MnV$_{10}$ (C2/m, no. 12), (100) face, 20.6 Å thick film | OFR2 | WF: 3.9 eV
Au$_{3}$RhCa$_{4}$ (R$\bar{3}$m, no. 166), (10$\bar{1}$0) face, 4.3 Å thick film | r2SCAN meta-GGA | average nearest-neighbor distance ⟨d$_{NN}$⟩: 2.853 Å | film thickness measured between the outermost atomic centers: 5.084 Å | minimum nearest-neighbour distance: 2.628 Å
TiZnBaSe$_{4}$, (100)-oriented slab, about 12 Å thick, orientation given in the ordered crystal's axes, with tellurium in place of the outermost selenium | TM | EA: 4.2 eV
SrSnS2 (Pmn21), neutral S vacancy (next to 5 Sn and 1 Sr), 32-atom cell, from the pure elements | r2SCAN meta-GGA | formation energy: 2.7 eV
AgSbSeS$_{2}$ (Cm, no. 8) | PET-OMat-S (machine-learned potential) | v$_{t}$ (polycrystal): 1.528 km s⁻¹ | Debye temperature from elastic constants: 171.8 K
CuTiHf (P4/nmm, no. 129), (100) face, 7.6 Å thick film | HSEsol (remark: doubtful: it includes the strain energy of another functional's geometry) | E$_{surf}$: 2.3 J m-2
Y$_{8}$CTe$_{3}$S$_{3}$ (R$\bar{3}$m, no. 166), neutral vacancy on the yttrium sublattice (5-fold site), supercell size: 30 atoms | r2SCAN meta-GGA | electronic DOS in a window of about ±0.4 eV centered on the Fermi energy: 0.445 states/eV per atom
Te$_{4}$O$_{9}$ (R$\bar{3}$, no. 148), substitutional arsenic impurity at the tellurium site (6-fold site), substitution level 1/8 | EV93 (remark: doubtful) | cell spin magnetic moment: 0.997 μ_B
Pb$_{6}$S$_{5}$Te (P2/m, no. 10), (110) face, 11.0 Å thick film | HSEsol+SOC | EA: 4.3 eV
Co$_{6}$MgP$_{4}$ (P$\bar{6}$m2, no. 187), substitutional arsenic impurity at the phosphorus site (9-fold site), substitution level 1/12 | HSE06 hybrid DFT (remark: doubtful: the cell isn't fully relaxed) | electronic DOS in a window of about ±0.4 eV centered on the Fermi energy: 0.366 states/eV per atom
Al$_{3}$In$_{4}$Sb$_{7}$ (Imm2, no. 44) | GGA-PBEsol | calculated widest band gap in the vicinity of the Fermi level: 0.353 eV | calculated E$_{LUMO}$ − E$_{HOMO}$: 0.353 eV
germanium selenide (GeSe), substitutional aluminum impurity at the germanium site in a sheet, doped with 3.7% aluminum | DFT-LDA | cell spin magnetic moment: 1 μ_B | highest spin magnetic moment among all atomic sites: 0.173 μ_B
Ru$_{4}$CoIr$_{4}$ (Imm2, no. 44) | r2SCAN meta-GGA | electronic DOS in a window of about ±0.4 eV centered on the Fermi energy: 0.921 states/eV per atom
BaSrZnP2 (Cmc21, No. 36), (110) facet, 8.2-Å-thick slab | vdW-DF3-opt2 | calculated bandgap: 0.9 eV
Hf3N2 (R-3c), (10-11) surface, 9.1 Å film | r2SCAN meta-GGA | calculated bandgap: 0.0 eV
Rh$_{2}$LaB$_{2}$N (I4/mmm, no. 139), (100) face, 5.8 Å thick film | r2SCAN meta-GGA | WF: 3.8 eV